Computed values

C<sub>28</sub>H<sub>36</sub>N<sub>2</sub>O<sub>4</sub>S<sub>2</sub> (P-1) / r2SCAN+rVV10 / mean Bader basin volume V<sub>Bader</sub> of C: 8.5 Å^3 / mean Bader basin volume V<sub>Bader</sub> of H: 6.6 Å^3 / mean Bader basin volume V<sub>Bader</sub> of O: 17.8 Å^3 / mean Bader basin volume V<sub>Bader</sub> of N: 11.1 Å^3 / mean Bader basin volume V<sub>Bader</sub> of S: 22.8 Å^3
Mn<sub>5</sub>(SO<sub>4</sub>)(OH)<sub>8</sub> (P-1) / r2SCAN+U / m<sub>h</sub>* at 18° from [111]: 12 m0 / m<sub>h</sub>* at 10° from [11−1]: 32 m0
Hf<sub>3</sub>Ga<sub>2</sub>Al<sub>4</sub> (C2/m) / r2SCAN / mean net atomic charge of Hf from Bader analysis: 1.02 e / mean net atomic charge of Ga from Bader analysis: -1.57 e / mean net atomic charge of Al from Bader analysis: 0.02 e
Li<sub>2</sub>Mo<sub>4</sub>O<sub>13</sub> (P-1) / HSE06 / calculated minimum direct energy gap: 3.63 eV / calculated E<sub>g</sub> (with SOC): 3.62 eV
Rb<sub>4</sub>InI<sub>5</sub> (I4) / r2SCAN+rVV10 / valence-band separation E<sub>v1</sub> − E<sub>v2</sub>: 1.22 eV
MoNi<sub>14</sub>Ga (P4/mmm) / r2SCAN / Ni–Ni nearest-neighbor distance: 2.46 Å / minimum molybdenum–nickel bond distance d<sub>min</sub>: 2.50 Å / minimum nickel–gallium bond distance d<sub>min</sub>: 2.50 Å
HfNi6Al (P4/mmm) / r2SCAN / unscreened free-carrier plasma energy ħω_p: 2.97 eV / lowest unscreened intraband plasma energy over electric-field directions: 2.72 eV / lowest bulk plasmon energy: 12.72 eV / −ε<sub>1</sub>/ε<sub>2</sub> at 633 nm: 0.20 / solar absorptance of an opaque sample: 39 % / luminous transmittance of a 10 nm thick film: 17 %
KPbScCl<sub>6</sub> (P-31c) / r2SCAN+rVV10 / number of electrons in occupied 3p states per K atom: 6.0 / mean energy of the filled potassium 3p states measured from the valence band edge: -11.42 eV / number of electrons in occupied 6s states per Pb atom: 2.0 / mean energy of the filled lead 6s states measured from the valence band edge: -5.54 eV / number of electrons in occupied 6p states per Pb atom: 1.2 / number of electrons in occupied 3d states per Sc atom: 1.5
Sr<sub>2</sub>CuInO<sub>3</sub>S (P4/nmm) / r2SCAN / magnitude of the In quadrupole coupling constant: 169 MHz / highest In NQR frequency: 28.1 MHz / sulfur electric field gradient (V<sub>zz</sub>): -0.88 ×10²¹ V/m² / EFG asymmetry (S): 0.00 / magnitude of the S quadrupole coupling constant: 1.47 MHz / highest S NQR frequency: 0.735 MHz
La<sub>3</sub>AsP<sub>2</sub> (I4/mmm) / r2SCAN+rVV10 / number of electrons in occupied 5d states per La atom: 1.9 / number of electrons in occupied 4f states per La atom: 0.2 / E<sub>F</sub>-referenced center of mass of the occupied La 4f partial DOS: -1.15 eV / number of electrons in occupied 4s states per As atom: 1.6 / E<sub>F</sub>-referenced center of mass of the occupied As 4s partial DOS: -9.48 eV / number of electrons in occupied 4p states per As atom: 3.9
Pd2AuF11 (Ibam) / HSE06 / calculated bandgap: 2.48 eV
AuCrTe4 (P2/m) / HSE06 / calculated bandgap: 0.00 eV
C<sub>17</sub>H<sub>18</sub>O<sub>3</sub>S (P-1) / r2SCAN+rVV10 shifted to the HSE06 gap / long-wavelength refractive index: 1.76 / optical permittivity ε<sub>opt</sub>: 3.10 / refractive index at 589 nm: 1.80 / birefringence Δn at long wavelengths: 0.195 / birefringence Δn at 589 nm: 0.217 / reciprocal dispersive power: 27
Li<sub>2</sub>Ba<sub>3</sub>TaO<sub>6</sub> (P-3m1) / r2SCAN / interband ε<sub>2</sub> at 3 eV: 0.62 / interband ε<sub>2</sub> at 5 eV: 1.8
TiNbAlC (P-6m2) / r2SCAN / ρλ along the worst axis: 25.6 ×10⁻¹⁶ Ω m²
LaYRh2 (Amm2) / r2SCAN / number of electrons in occupied 4d states per Rh atom: 8.4 / E<sub>F</sub>-referenced center of mass of the occupied Rh 4d partial DOS: -2.02 eV
MoPt<sub>2</sub> (Cmcm) / r2SCAN / mean Bader basin volume V<sub>Bader</sub> of Mo: 12.6 Å^3 / mean Bader basin volume V<sub>Bader</sub> of Pt: 16.5 Å^3
Rb<sub>2</sub>ZnCrS<sub>4</sub> (Fddd) / r2SCAN+rVV10 / VB1–VB2 splitting in the spin channel of the VBM: 0.01 eV
Na<sub>2</sub>AgPaTe<sub>4</sub> (P2/m) / r2SCAN+rVV10 / electron effective mass along the b axis: 5.3 m0 / effective mass m<sub>n</sub>* for electrons 5° away from [101]: 13 m0
Li4AlSbO6 (C2) / r2SCAN / rigidity modulus: 77.8 GPa / Young modulus: 190 GPa / negative ratio of transverse to axial strain: 0.22 / calculated density: 4.25 g/cm³ / bulk modulus (K): 112 GPa / universal elastic anisotropy index: 1.6
Y5RuRh4 (P4/mmm) / r2SCAN / interband ε<sub>2</sub> at 0.5 eV: 85 / interband ε<sub>2</sub> at 0.75 eV: 45 / interband ε<sub>2</sub> at 1 eV: 28 / interband ε<sub>2</sub> at 1.25 eV: 19 / interband ε<sub>2</sub> at 1.5 eV: 14 / interband ε<sub>2</sub> at 2 eV: 9.3
Ca<sub>2</sub>HfNbAs<sub>4</sub> (P2/m) / r2SCAN (remark: metallic, and in good metals electrons carry most of the heat) / bulk modulus divided by modulus of rigidity: 1.53 / longitudinal wave velocity: 5.03 km s⁻¹ / shear wave velocity: 2.97 km s⁻¹ / Debye-averaged speed of sound: 3.29 km s⁻¹ / Debye temperature (Θ<sub>D</sub>): 350 K / minimum lattice thermal conductivity: 0.78 W/m·K
AgGaSe<sub>2</sub> (P-4m2) / r2SCAN+rVV10 / bulk modulus divided by modulus of rigidity: 3.63 / longitudinal wave velocity: 3.82 km s⁻¹ / shear wave velocity: 1.72 km s⁻¹ / Debye-averaged speed of sound: 1.93 km s⁻¹ / Debye temperature (Θ<sub>D</sub>): 199 K / minimum lattice thermal conductivity: 0.48 W/m·K; vs experimental value: AgGaSe2 (chalcopyrite, I-42d): Debye temperature 156 K
Mg<sub>14</sub>HfAl (Amm2) / r2SCAN / mean Bader basin volume V<sub>Bader</sub> of Mg: 16.6 Å^3 / mean Bader basin volume V<sub>Bader</sub> of Hf: 65.7 Å^3 / mean Bader basin volume V<sub>Bader</sub> of Al: 42.7 Å^3